Formula, Space group, Method, Conduction-band effective mass [m0]
Bi2PbO6, P-31m, r²SCAN, 0.39
AlB3N4, Amm2, GGA-PBEsol, 0.62